Within HSE06 ΔSCF on r²SCAN+rVV10 geometries, an O atom (bonded to H and C, and to Hf of the surface; donating an H bond to O) of intact adsorbed tBuOH on hydroxylated (1̄11) face of monoclinic-phase HfO₂ bearing 2.3 terminal and 2.3 bridging OH groups per square nanometer (surface coverage 0.76 nm⁻²) (remark: its lab check passed, but had no case like this) is found to have a core-level O 1s binding energy (from the vacuum level of the adsorbate-free surface, calibrated to one measured line) of 537.48 eV and a core-level O 1s binding-energy shift (relative to the substrate's own line) of 2.28 eV.